Calculations on SrAgPO4 (space group Cmcm) with HSE06@PBE yield a calculated energy gap of 3.70 eV.
With MACE-MPA-0 (machine-learned potential), we obtain for tetragonal KLaRu2O6 (space group P4/mmm, tetragonal) ([110], [001] shear strain component = +1.2%) a strain energy E_s of 0.353 meV/atom and a shearing stress of 0.739 GPa.
With r²SCAN, we obtain for RuAg (space group Cmmm) a calculated energy gap of 0.00 eV.
With AM05, we obtain for CoPt3Ni2Si3 (space group I-4m2) a total magnetic moment per atom of 0.03 μ_B/atom.
With r²SCAN+D3(BJ), we obtain for monoclinic ordered In0.75Ga0.25Te0.25Se0.75 (space group Pm, monoclinic) (-1.5% (001) biaxial strain) an electron band mass of 0.14 m_e.
With PBEsol, we obtain for rhombohedral ordered Sc0.5In0.5N (space group R-3m, rhombohedral) (under uniaxial strain of -0.8% in the [0001] direction) a volume of 11.8 Å³/atom.
Calculations on trigonal ordered MoS1.5Se0.5 (space group P3m1, trigonal) (under uniaxial strain of -3% in the [0001] direction) with vdW-DF-cx yield a directional harmonic mean hole mass ⟨1/m_h*⟩⁻¹ of 0.675 m_e, a strain energy E_s of 3.478 meV/atom and a uniaxial stress σ (positive in tension) of -2.264 GPa.
Calculations on monoclinic magnesium metavanadate (space group C2/m, monoclinic) (at p = 4 GPa) with vdW-DF yield a calculated energy gap of 2.50 eV.
Calculations on orthorhombic TiTa2Si6 (space group C222, orthorhombic) (under uniaxial strain of -3% in the [010] direction) with PET-MAD-S 1.6 (machine-learned potential) yield a volume of 13.8 Å³/atom.
With r²SCAN, we obtain for trigonal ordered Sn0.2Si0.8C (space group P3m1, trigonal) (-0.75% (0001) biaxial strain) an electron band mass of 0.33 m_e.
Calculations on cubic YSn3 (space group Fm-3m, cubic) with PET-OMat-S (machine-learned potential) yield a lowest q = 0 optical phonon frequency ν_opt (minus sign if imaginary) of 64.46 1/cm.
Calculations on orthorhombic ordered Ga0.75Al0.25P0.25As0.75 (space group Amm2, orthorhombic) with GW (G₀W₀@PBE) yield a calculated energy gap of 1.43 eV.